Within HSE12s, trigonal NbMoAs2 [P3m1, #156] is found to have a volume of 16 Å^3/atom.